Computed values

According to r2SCAN, InPd2AgAu (R3m) has a formation energy of -0.09 eV/atom. At the PET-MAD-S 1.6 (machine-learned potential) level, BeZnGe2As4 (I-42m) shows a formation energy of -0.22 eV/atom. According to LDA, Cu7CdO8 (P3m1) (remark: doubtful: it includes the strain energy of another functional's geometry) has a formation energy of -0.62 eV/atom. At the r2SCAN level, LuZn4 (I4/mmm) shows a formation energy of -0.23 eV/atom. At the r²SCAN+SOC level, Hf3AlAs (Cmcm) (remark: doubtful: it includes the strain energy of another functional's geometry) shows a formation energy of -0.51 eV/atom. At the LDA level, Li2GeF6 (R3) (remark: doubtful: it includes the strain energy of another functional's geometry) shows a formation energy of -2.91 eV/atom. At the MS-B86bl level, Cd5IrFe4 (P4/mmm) (remark: doubtful: it includes the strain energy of another functional's geometry) shows a formation energy of 0.39 eV/atom. At the SCAN+rVV10 level, PtTeSe (Pmn21) shows a formation energy of -0.30 eV/atom. According to SevenNet-l3i5 (machine-learned potential), Au3Ag4Co2In3 (P3m1) has a formation energy of 0.16 eV/atom. At the r2SCAN level, Pb4MgS5 (R-3m) shows a formation energy of -0.83 eV/atom. According to MACE-MPA-0 (machine-learned potential), C14H4Te12 (P-1) (remark: doubtful: it includes the strain energy of another functional's geometry) has a formation energy of 0.64 eV/atom. At the MACE-MPA-0 (machine-learned potential) level, Pt3Rh (Pmmn) shows a formation energy of 0.05 eV/atom. At the MACE-MPA-0 (machine-learned potential) level, Cu3Na3Sb2Se2S6 (P1) shows a formation energy of -0.48 eV/atom. According to PET-OMAD-S (machine-learned potential), ordered Sn0.5Ge0.5Se (R-3m) has a formation energy of -0.33 eV/atom. According to rev-vdW-DF2, VPtTe4 (P2/m) has a formation energy of -0.28 eV/atom. According to r2SCAN, Nb2Mg2O7 (C2/m) has a formation energy of -2.99 eV/atom. According to r²SCAN+rVV10, MnPt2Co3 (C2/m) has a formation energy of -0.17 eV/atom. According to PBEsol, ordered Mg0.5Zn0.5In2O4 (Amm2) has a formation energy of -1.68 eV/atom. At the r2SCAN level, BiNiBaO6 (P312) shows a formation energy of -1.29 eV/atom. At the SCAN+rVV10 level, MgHg2SSe2 (P-3m1) shows a formation energy of -0.45 eV/atom. At the PBEsol level, SnSr2O4 (Cmce) shows a formation energy of -2.51 eV/atom. According to PBEsol, Ru7MnTa4Hf4 (P-43m) has a formation energy of -0.49 eV/atom. At the r²SCAN+rVV10 level, AlAgBa2 (R3m) (remark: doubtful: it includes the strain energy of another functional's geometry) shows a formation energy of -0.19 eV/atom. At the PBEsol level, AlSc2Y3N6 (Pmm2) shows a formation energy of -1.72 eV/atom.